Simulation summary

NaH3Se2O6 (No. 14), (100) slab by r2SCAN+rVV10 => surface energy σ 0.23 J/m^2
MgK2GeTe4 (No. 121), (211) slab by r2SCAN+rVV10 (remark: may be polar) => surface energy σ 0.41 J/m^2
ZrBa3F10 (No. 63), (110) slab by r2SCAN meta-GGA => surface energy σ 0.51 J/m^2
TlAgHgSe3 (Cm), (100) surface by r2SCAN+rVV10 => surface energy σ 0.42 J/m^2
Cs2SiSe4 (No. 12), (110) slab by r2SCAN meta-GGA => surface energy σ 0.15 J/m^2
LiKSO4 (No. 33), (010) slab by r2SCAN meta-GGA => surface energy σ 0.40 J/m^2
TaAuSr2O6 (No. 11), (010) slab by r2SCAN meta-GGA => surface energy σ 1.11 J/m^2
Ga3Nb5 (No. 140), (321) slab by r2SCAN meta-GGA => surface energy σ 2.34 J/m^2